Formula, Symmetry, Case, Method, Remark, Result
orthorhombic BST50, No. 44, biaxially strained by +1.5% in the (001) plane, PBEsol, -, "energy relative to the unstrained cell 5.938 meV/atom; mean in-plane stress, positive in tension 5.079 GPa"
Sn3Si3C2, P3m1, -, LDA, -, density of states within about 0.2 eV of the Fermi level 0.325 states/eV per atom
cubic IrMgBa2O6, No. 225, at p = 5 GPa, PBE, not the ground state, lattice constant a 8.072 Å; density 7.415 g/cm³; mean distance to the nearest neighbour 2.147 Å; shortest distance from O to its first shell of neighbours 1.955 Å; longest distance from O to its first shell of neighbours 2.081 Å; change in volume -3.770 %
WTiSi4, Cmme, -, r2SCAN, -, density of states within about 0.4 eV of the Fermi level 0.309 states/eV per atom
trigonal InScYN3, No. 156, -, PET-OMAD-S (machine-learned potential), -, bulk modulus 176 GPa
hexagonal Cu2Ba2CS, No. 187, -, r2SCAN+rVV10, -, calculated band gap 0.00 eV
cubic Ga2Ni6Gd3, No. 229, -, PBE+U, -, "calculated gap between filled and empty bands at the mesh's k-points, which can be wider than the band gap (0 if under 0.1 eV) 0.00 eV"
MnP-type iron monophosphide, -, biaxially strained by +3% in the (001) plane, PBEsol, -, magnetic moment 0.00 μB/atom